Simulation summary

r2SCAN run on triclinic Ta2W5MoN8 (P1), C atom occupying a N lattice site (site 8 of 8), 1 of 16 replaced (remark: doubtful: the cells may differ in a second way, such as a distortion that only some of them made, so their differences needn't come from the stated change) finished: density of electronic states g(E) within roughly 0.4 eV on either side of the Fermi level = 0.405 states/eV per atom
HSE06 run on orthorhombic VPt2Pd6 (Fmmm), neutral vanadium-on-Pd antisite defect (next to 8 Pd, 3 Pt and 1 V), relative to the pure elements, supercell of 27 atoms (remark: doubtful: it includes the strain energy of another functional's geometry) finished: formation energy E_f = -0.99 eV